Computed values

HSE06@PBE gives Sb₄S₄BrI₃ [Pm, monoclinic] (under uniaxial strain of -0.5% in the [001] direction) a calculated band-gap energy of 2.14 eV. GW (G₀W₀@LDA) predicts that α-HgS has a calculated band-gap energy of 1.88 eV. When HgS (P3221) is measured, the band gap is 2.1 eV (red form).